Simulation summary

1. ordered CdS₀.₆Se₀.₂Te₀.₂ [Imm2]: GGA-PBEsol frequency of the lowest Γ-point optical mode (negative values denote imaginary frequencies) 29.33 1/cm